Simulation summary

Crystal	System	Functional	Remark	Result
interstitial H near the interface of Al2O3 on GaN(0001)	4.6 Å into the amorphous Al2O3 from interface 2, the N face, (000-1), of GaN against Al2O3, bonded to 1 O at charge +1, bonded to 1 Al at charge -1	DFT-HSE06	one site in one model; one charge is only metastable; its depth differs with its charge; this method missed its lab check	transition level above valence band of GaN (+1/0) 4.62 eV; transition level below conduction band of GaN (+1/0) -1.41 eV; transition level above valence band of amorphous Al2O3 (+1/0) 5.58 eV; transition level below conduction band of amorphous Al2O3 (+1/0) -0.14 eV
interstitial H near the interface of pseudomorphic Al0.25Ga0.75N on GaN(0001)	2.5 Å into the GaN from interface 2, the N face, (000-1), of GaN against Al0.25Ga0.75N, bonded to 1 N at charge +1, bonded to 3 Ga at charge -1	TASK	one site in one model; one charge is only metastable; the same calculation in HSE06 missed its lab check	transition level above valence band of GaN (+1/0) 3.38 eV
an O vacancy near the interface of SiO2 on the polar faces of GaN	1.2 Å into the amorphous SiO2 from interface 1, the Ga face, (0001), of GaN against SiO2, at a site bonded to 1 Ga + 1 Si	DFT-HSE06	one site in one model; this method missed its lab check	transition level above valence band of GaN (+2/0) 2.33 eV; transition level below conduction band of GaN (+2/0) 0.88 eV; transition level above valence band of amorphous SiO2 (+2/0) 3.37 eV; transition level below conduction band of amorphous SiO2 (+2/0) 4.10 eV